crystal  case  theory  remark  result
abstraction reaction AlH(CH3)2 + Cl → AlH(CH2)(CH3) + HCl in the gas phase  -  ωB97X-D3(BJ)  -  entropy of activation at 298 K and 1 bar (doublet pathway, from separated reactants) -118.0 J/(mol K); ΔZPE‡ (doublet, relative to separated reactants) -11.1 kJ mol⁻¹
MoOF4 + SiH3N(CH3)2 → MoO(N(CH3)2)F3 + SiH3F (ligand exchange, gas phase)  -  ωB97X-D3(BJ) (ωB97X-V for some structures)  -  singlet TS entropy relative to isolated reactants (T = 298 K, p = 1 bar) -198.6 J/(mol K); ΔE_ZPE (singlet TS minus separated reactants) 8.4 kJ mol⁻¹
gas-phase reaction WF6 + Si(NH2)4 → W(NHSi(NH2)3)F5 + HF  second reactant: a molecular model of an amino group; surface modeled: silicon nitride  ωB97X-D3(BJ)  another of the model's groups binds in the highest saddle, which may lie too low  singlet TS entropy relative to isolated reactants (T = 298 K, p = 1 bar) -184.7 J/(mol K); ΔE_ZPE (singlet TS minus separated reactants) 2.3 kJ mol⁻¹
abstraction reaction ZrF4 + H → ZrF3 + HF in the gas phase  -  ωB97X-D3(BJ)  -  entropy of activation at 298 K and 1 bar (doublet pathway, from separated reactants) -77.4 J/(mol K); ΔZPE‡ (doublet, relative to separated reactants) 9.2 kJ mol⁻¹
gas-phase oxygen atom transfer reaction MoO2Cl2 + CO → MoOCl2 + CO2  -  ωB97X-D3(BJ)  -  singlet TS entropy relative to isolated reactants (T = 298 K, p = 1 bar) -149.2 J/(mol K); ΔE_ZPE (singlet TS minus separated reactants) 5.5 kJ mol⁻¹
SiBr4 + Al(CH3)3 → SiBr3CH3 + Al(CH3)2Br (gas-phase ligand exchange)  -  ωB97X-D3(BJ)  -  singlet TS entropy relative to isolated reactants (T = 298 K, p = 1 bar) -181.3 J/(mol K); ΔE_ZPE (singlet TS minus separated reactants) 8.3 kJ mol⁻¹
the gas-phase reaction HCl + SiF(OSiH3)3 → HF + SiCl(OSiH3)3  second reactant: a molecular model of a fluoride; surface modeled: silica  ωB97X-D3(BJ)  -  singlet TS entropy relative to isolated reactants (T = 298 K, p = 1 bar) -159.1 J/(mol K); ΔE_ZPE (singlet TS minus separated reactants) 7.8 kJ mol⁻¹
AlCl3 + SiH2Cl2 → Al(SiHCl2)Cl2 + HCl (silylation, gas phase)  -  ωB97X-D3(BJ)  -  singlet TS entropy relative to isolated reactants (T = 298 K, p = 1 bar) -152.2 J/(mol K); ΔE_ZPE (singlet TS minus separated reactants) -6.5 kJ mol⁻¹
gas-phase oxidative addition WCp2 + NH3 → WH(NH2)Cp2  -  ωB97X-D3(BJ)  -  entropy of activation at 298 K and 1 bar relative to the separated reactants on the triplet path -144.8 J/(mol K); vibrational zero-point energy of the triplet transition state relative to that of the isolated reactants -3.6 kJ mol⁻¹
gas-phase protolysis Ru(CH3)Cp(CO)2 + CH3OH → Ru(CH3O)Cp(CO)2 + CH4  -  ωB97X-D3(BJ)  -  singlet TS entropy relative to isolated reactants (T = 298 K, p = 1 bar) -160.7 J/(mol K); ΔE_ZPE (singlet TS minus separated reactants) -10.9 kJ mol⁻¹
ReF6 + Al(CH3)3 → Re(CH3)F5 + Al(CH3)2F (gas-phase ligand exchange)  -  ωB97X-D3(BJ)  -  entropy of activation at 298 K and 1 bar (doublet pathway, from separated reactants) -176.3 J/(mol K); ΔZPE‡ (doublet, relative to separated reactants) 9.8 kJ mol⁻¹
Al(C2H5)3 + Si2H6 → AlH(C2H5)2 + CH3CH2SiH2SiH3 (gas-phase ligand exchange)  -  ωB97X-D3(BJ)  -  singlet TS entropy relative to isolated reactants (T = 298 K, p = 1 bar) -191.5 J/(mol K); ΔE_ZPE (singlet TS minus separated reactants) 13.3 kJ mol⁻¹
MoI4 + Si2H6 → MoHI3 + SiH3SiH2I (gas-phase ligand exchange)  -  ωB97X-D3(BJ) (ωB97X-V for some structures)  -  entropy of activation at 298 K and 1 bar relative to the separated reactants on the triplet path -158.8 J/(mol K); vibrational zero-point energy of the triplet transition state relative to that of the isolated reactants 5.2 kJ mol⁻¹
BBr3 + Zn(C2H5)2 → BBr2CH2CH3 + Zn(C2H5)Br (gas-phase ligand exchange)  -  ωB97X-D3(BJ)  -  singlet TS entropy relative to isolated reactants (T = 298 K, p = 1 bar) -181.1 J/(mol K); ΔE_ZPE (singlet TS minus separated reactants) 2.1 kJ mol⁻¹
gas-phase reaction MoOCl4 + C6H5OH → MoO(OC6H5)Cl3 + HCl  second reactant: a molecular model of a phenolic hydroxyl; surface modeled: an oxidised carbon mask, or a resist  ωB97X-D3(BJ)  -  singlet TS entropy relative to isolated reactants (T = 298 K, p = 1 bar) -177.9 J/(mol K); ΔE_ZPE (singlet TS minus separated reactants) -10.6 kJ mol⁻¹
MoF5 + SiH4 → Mo(SiH3)F4 + HF (silylation, gas phase)  -  ωB97X-D3(BJ)  -  entropy of activation at 298 K and 1 bar (doublet pathway, from separated reactants) -149.1 J/(mol K); ΔZPE‡ (doublet, relative to separated reactants) 0.7 kJ mol⁻¹
the gas-phase ligand exchange TiCl4 + SiH(CH3)3 → TiHCl3 + SiCl(CH3)3  -  ωB97X-D3(BJ)  -  singlet TS entropy relative to isolated reactants (T = 298 K, p = 1 bar) -151.4 J/(mol K); ΔE_ZPE (singlet TS minus separated reactants) 2.7 kJ mol⁻¹
gas-phase reaction CoCp(CO) + Si(OH)(NH2)3 → CoH(OSi(NH2)3)Cp(CO)  second reactant: a molecular model of a silanol on nitride; surface modeled: silicon nitride  ωB97X-D3(BJ)  -  entropy of activation at 298 K and 1 bar relative to the separated reactants on the triplet path -182.3 J/(mol K); vibrational zero-point energy of the triplet transition state relative to that of the isolated reactants -9.9 kJ mol⁻¹
TaI5 + SiH2Cl2 → Ta(SiHCl2)I4 + HI (silylation, gas phase)  -  ωB97X-D3(BJ)  -  singlet TS entropy relative to isolated reactants (T = 298 K, p = 1 bar) -180.8 J/(mol K); ΔE_ZPE (singlet TS minus separated reactants) -3.3 kJ mol⁻¹
AlF3 + Si2H6 → AlHF2 + SiH3SiH2F (gas-phase ligand exchange)  -  ωB97X-D3(BJ)  -  singlet TS entropy relative to isolated reactants (T = 298 K, p = 1 bar) -147.5 J/(mol K); ΔE_ZPE (singlet TS minus separated reactants) 6.0 kJ mol⁻¹
gas-phase reaction MoH2Cp2 + Si(NH2)4 → MoH2(NHSi(NH2)3)Cp + CpH  second reactant: a molecular model of an amino group; surface modeled: silicon nitride  ωB97X-D3(BJ)  another of the model's groups binds in the highest saddle, which may lie too low  singlet TS entropy relative to isolated reactants (T = 298 K, p = 1 bar) -177.6 J/(mol K); ΔE_ZPE (singlet TS minus separated reactants) -6.4 kJ mol⁻¹
addition channel of the gas-phase WO2Cl2 + H2O reaction leading to WO(OH)2Cl2  -  ωB97X-D3(BJ)  -  singlet TS entropy relative to isolated reactants (T = 298 K, p = 1 bar) -151.7 J/(mol K); ΔE_ZPE (singlet TS minus separated reactants) -0.6 kJ mol⁻¹
gas-phase silylation Cu(P(CH3)3)(acac) + SiH4 → Cu(P(CH3)3)(SiH3) + Hacac  Hacac: acetylacetone (enol), acac: acetylacetonate  ωB97X-D3(BJ)  -  singlet TS entropy relative to isolated reactants (T = 298 K, p = 1 bar) -140.5 J/(mol K); ΔE_ZPE (singlet TS minus separated reactants) -4.4 kJ mol⁻¹
the gas-phase protolysis NiCp2 + CH3OH → Ni(CH3O)Cp + CpH  -  ωB97X-D3(BJ)  -  entropy of activation at 298 K and 1 bar relative to the separated reactants on the triplet path -141.5 J/(mol K); vibrational zero-point energy of the triplet transition state relative to that of the isolated reactants -8.4 kJ mol⁻¹